barium monoferrite (BaFe₂S₄) was studied in r²SCAN, where its net magnetic moment μ equals 0.00 μ_B/atom.

Within r²SCAN, Y3Mg3AgZn2 (P-62m) is found to have a nearest-neighbour bond length d(Mg–Ag) of 2.80 Å, a nearest-neighbour bond length d(Mg–Zn) of 2.91 Å and a nearest-neighbour bond length d(Y–Zn) of 3.08 Å.

Within r²SCAN, Hf₂Cr₃Si₄ (P2₁/c, monoclinic) is found to have a density of states at the Fermi energy including spin-orbit interaction of 0.31 per eV per atom and a cohesive energy including spin-orbit coupling of 5.09 eV atom⁻¹.

SrMg₂Sb₂ (P-3m1, trigonal) was studied in r2SCAN+rVV10, where its strontium electric field gradient (V_zz) equals -0.38 ×10²¹ V/m², its asymmetry parameter η of the Sr EFG tensor equals 0.00, its abs(C_Q) for Sr equals 2.77 MHz, its highest Sr NQR frequency equals 0.461 MHz, its magnesium electric field gradient (V_zz) equals 0.049 ×10²¹ V/m² and its asymmetry parameter η of the Mg EFG tensor equals 0.00.

Within r²SCAN, Ce5NiPb3 (P63/mcm) is found to have a magnitude of m_s(Ni) with SOC of 0.18 μB and a total spin mag. moment incl. SO coupling of 6.20 μB per formula unit.

Within r²SCAN, VMnSi4 (C2/m) is found to have a m(V) of -0.12 μB and a m(Mn) of 1.03 μB.

Within r2SCAN+rVV10, LaAcAs2 (R-3m) is found to have an ab-plane effective electron mass of 0.17 m_e and a m_e* along c of 0.16 m_e.

Within r²SCAN, Ir₂InGa₂ (I4/mmm, tetragonal) is found to have a calculated E_g (with SOC) of 0.00 eV.

Within r²SCAN, Sr₂Al₃Ge₄ (Cmce, orthorhombic) is found to have a ⟨ε_2^inter⟩ (800–2500 nm) of 33.

BiPoBr (P3m1, trigonal) was studied in r2SCAN+rVV10, where its mean atomic volume equals 35.7 Å³ per atom.

MnFe(PO4)2 (Pmn21) was studied in r2SCAN+U, where its mean Mn spin moment together with the spin it induces in its surroundings equals 4 μB and its mean Fe spin moment together with the spin it induces in its surroundings equals 5 μB.

PtCuAg (I4mm, tetragonal) was studied in r²SCAN, where its N_5d(E_F) of Pt in states/(eV·Pt atom) equals 0.43, its N_3d(E_F) of Cu in states/(eV·Cu atom) equals 0.15 and its N_4d(E_F) of Ag in states/(eV·Ag atom) equals 0.058.

Within r2SCAN+rVV10, Cs₃Ag₂PdBr₉ (P-3m1, trigonal) is found to have a DOS at E_F of 0.24 per eV per atom.

Within r²SCAN, TiMn2 (P63/mmc) is found to have a plasma energy ħω_p of 1.99 eV, a root-mean-square Fermi velocity of 1.92 ×10⁵ m/s, a λ × ρ_0 of 26.1 ×10⁻¹⁶ Ω m², a minimum plasma frequency of 1.51 eV, an ω_p,max of 2.70 eV and an electrical resistivity times electron mean free path (ρ·λ) for transport along the best axis of 14.7 ×10⁻¹⁶ Ω m².

Ca₃Zn₂In₂ (Cmmm, orthorhombic) was studied in r²SCAN, where its modulus of rigidity (G) equals 23.1 GPa, its elastic modulus (E) equals 58.0 GPa, its Poisson's ratio ν equals 0.25, its density equals 4.48 g/cm³, its bulk modulus −V(∂P/∂V) equals 38.6 GPa and its Ranganathan–Ostoja-Starzewski anisotropy index equals 1.6.

MgCo₆P₄ (P-6m2, hexagonal) was studied in r²SCAN, where its net magnetic moment μ equals 0.18 μ_B/atom.